With DD-r2SCAN + one-dimensional multiphonon theory with HSE06 coupling, we obtain for Ta on Hf's site in HfZrO4 (Pc) (net spin 0 μB at charge +1 and 1 μB at charge 0) (remark: the carrier changes its orbital on the way; from an extrapolated curve; near or past the s-wave limit, so it only shows fast capture; such values missed their lab check badly, and real capture can be far faster) a direct multiphonon capture cross-section at 300 K (electron capture at charge +1) of 8.9e-14 cm². Calculations on a substitutional nitrogen impurity at the oxygen site in cubic Y2O3 (net magnetization 0 μB (q = +1), 1 μB (q = 0)) with r2SCAN + one-dimensional multiphonon theory with HSE06 coupling (remark: one charge is never the lowest (negative U); the spin is unsure; the carrier changes its orbital on the way; one vibration describes it poorly; the host also self-traps holes; such values missed their lab check badly, and real capture can be far faster) yield a direct multiphonon capture cross-section at 300 K (hole capture at charge 0) of 3.5e-21 cm².